[PBEsol on HSE06 geometries] nitrided SiO₂ on Si₀.₇₅Ge₀.₂₅(110) strained to the Si lattice constant, Si dangling bond (backed by two Si and one Ge) (charge 0; spin moment 1 μB; 0.7 Å into the Si0.75Ge0.25 from the interface; nearest its centre are Si at 0.0 Å, Si at 2.3 Å and Si at 2.3 Å) in a stack (remark: atoms' shifts narrowly missed their lab check; one small model of the interface): initial-state Si 2p binding-energy shift caused by the defect (one atom 4.3 Å from the defect's centre) = -0.01 eV
[PBEsol on HSE06 geometries] SiO₂ on the {0001} faces of 4H-SiC, Si vacancy (charge -3; spin moment 1 μB; 3.8 Å into the 4H-SiC from the interface at the C face (000-1) of 4H-SiC; nearest its centre are C at 2.0 Å, C at 2.1 Å and C at 2.1 Å) in a stack (remark: atoms' shifts narrowly missed their lab check; one small model of the interface): initial-state Si 2p binding-energy shift caused by the defect (one atom 3.0 Å from the defect's centre, the highest in value of 3 sorts there) = -1.42 eV, initial-state Si 2p binding-energy shift caused by the defect (one atom 3.1 Å from the defect's centre, the 3rd highest in value of 3 sorts there) = -1.50 eV, initial-state Si 2p binding-energy shift caused by the defect (one atom 3.1 Å from the defect's centre, the 2nd highest in value of 3 sorts there) = -1.36 eV, initial-state Si 2p binding-energy shift caused by the defect (mean over 2 atoms 3.1 Å from the defect's centre, the highest in value of 3 sorts there) = -1.27 eV, initial-state Si 2p binding-energy shift caused by the defect (one atom 3.2 Å from the defect's centre) = -1.67 eV, initial-state C 1s binding-energy shift caused by the defect (one atom 3.6 Å from the defect's centre) = -1.18 eV
[PBEsol on HSE06 geometries] model 2 of an amorphous SiO₂ film on amorphous InGaZnO₄, O vacancy with added Cl (charge +1; 0.4 Å into the amorphous SiO2 from the interface; nearest its centre are Cl at 0.0 Å, Si at 2.1 Å and In at 2.6 Å) in a stack (remark: atoms' shifts narrowly missed their lab check; one small model of the interface; includes a wider rearrangement of the stack): initial-state Si 2p binding-energy shift caused by the defect (one atom 2.1 Å from the defect's centre) = 0.87 eV, initial-state In 3d binding-energy shift caused by the defect (one atom 2.6 Å from the defect's centre) = 0.66 eV, initial-state O 1s binding-energy shift caused by the defect (one atom 2.9 Å from the defect's centre, the lower in value of 2 sorts there) = -0.91 eV, initial-state O 1s binding-energy shift caused by the defect (one atom 2.9 Å from the defect's centre, the higher in value of 2 sorts there) = 0.37 eV, initial-state O 1s binding-energy shift caused by the defect (one atom 3.0 Å from the defect's centre, the lower in value of 2 sorts there) = 0.56 eV, initial-state O 1s binding-energy shift caused by the defect (one atom 3.0 Å from the defect's centre, the higher in value of 2 sorts there) = 0.79 eV
[PBEsol on HSE06 geometries] Si₃N₄/GaN (polar faces), interstitial H (charge -1; 1.0 Å into the amorphous Si3N4 from the interface at the N face (000-1) of GaN; nearest its centre are H at 0.0 Å, Si at 1.5 Å and H at 2.2 Å) in a stack (remark: atoms' shifts narrowly missed their lab check; one small model of the interface): initial-state Si 2p binding-energy shift caused by the defect (one atom 1.5 Å from the defect's centre) = -1.20 eV, initial-state N 1s binding-energy shift caused by the defect (one atom 2.3 Å from the defect's centre, the lower in value of 2 sorts there) = -1.59 eV, initial-state N 1s binding-energy shift caused by the defect (one atom 2.3 Å from the defect's centre, the higher in value of 2 sorts there) = -1.08 eV, initial-state N 1s binding-energy shift caused by the defect (one atom 2.6 Å from the defect's centre) = -0.35 eV, initial-state N 1s binding-energy shift caused by the defect (one atom 2.7 Å from the defect's centre) = -0.55 eV, initial-state Ga 2p binding-energy shift caused by the defect (one atom 2.8 Å from the defect's centre) = -0.44 eV
[PBEsol on HSE06 geometries] SiO₂/Si(001) interface, regular Si-Si bond with added 2 H (charge 0; 1.2 Å into the amorphous SiO2 from the interface; nearest its centre are Si at 1.2 Å, H at 1.3 Å and O at 1.5 Å) in a stack (remark: atoms' shifts narrowly missed their lab check; one small model of the interface): initial-state Si 2p binding-energy shift caused by the defect (one atom 1.2 Å from the defect's centre) = -0.26 eV, initial-state O 1s binding-energy shift caused by the defect (one atom 1.5 Å from the defect's centre) = -0.12 eV, initial-state O 1s binding-energy shift caused by the defect (one atom 1.6 Å from the defect's centre) = -0.05 eV, initial-state O 1s binding-energy shift caused by the defect (one atom 2.0 Å from the defect's centre) = -0.04 eV, initial-state Si 2p binding-energy shift caused by the defect (one atom 2.6 Å from the defect's centre) = -0.22 eV, initial-state Si 2p binding-energy shift caused by the defect (one atom 2.8 Å from the defect's centre) = -0.01 eV
[PBEsol on HSE06 geometries] monoclinic HfO2(001) on amorphous SiO2, O vacancy (charge 0; 6.2 Å into the amorphous SiO2 from the interface; nearest its centre are Si at 1.4 Å, Si at 1.4 Å and O at 2.3 Å) in a stack (remark: atoms' shifts narrowly missed their lab check; one small model of the interface): initial-state Si 2p binding-energy shift caused by the defect (mean over 2 atoms 1.4 Å from the defect's centre) = -0.19 eV, initial-state O 1s binding-energy shift caused by the defect (one atom 2.3 Å from the defect's centre) = 0.11 eV, initial-state O 1s binding-energy shift caused by the defect (mean over 2 atoms 2.4 Å from the defect's centre) = 0.07 eV, initial-state O 1s binding-energy shift caused by the defect (one atom 2.5 Å from the defect's centre) = 0.05 eV, initial-state O 1s binding-energy shift caused by the defect (mean over 2 atoms 2.6 Å from the defect's centre) = -0.07 eV, initial-state Si 2p binding-energy shift caused by the defect (one atom 3.3 Å from the defect's centre, the lower in value of 2 sorts there) = -0.09 eV